Zr2HgGa (P4/mmm) | PET-OMat-S (machine-learned potential) | polycrystalline shear modulus in the Voigt-Reuss-Hill approximation 37.76 GPa | modulus of elasticity (Hill average) 100.7 GPa | elastic constant C11 131.0 GPa | elastic constant C12 80.47 GPa | elastic constant C13 87.58 GPa | elastic constant C33 133.4 GPa
V8Mo (I4/mmm) | MACE-MPA-0 (machine-learned potential) | polycrystalline shear modulus in the Voigt-Reuss-Hill approximation 29.43 GPa | modulus of elasticity (Hill average) 83.97 GPa | elastic constant C11 290.8 GPa | elastic constant C12 140.2 GPa | elastic constant C13 138.7 GPa | elastic constant C33 293.9 GPa
CoSn (Pm-3m) | SevenNet-0 (machine-learned potential) | polycrystalline shear modulus in the Voigt-Reuss-Hill approximation 7.84 GPa | modulus of elasticity (Hill average) 23.07 GPa | elastic constant C11 149.3 GPa | elastic constant C12 126.1 GPa | elastic constant C44 6.00 GPa | ν_VRH 0.471
NiRu6Al (P4/mmm), on the lattice of NiCu6Al | MACE-MPA-0 (machine-learned potential) | polycrystalline shear modulus in the Voigt-Reuss-Hill approximation 169.5 GPa | modulus of elasticity (Hill average) 461.3 GPa | elastic constant C11 713.7 GPa | elastic constant C12 434.5 GPa | elastic constant C13 493.8 GPa | elastic constant C33 712.4 GPa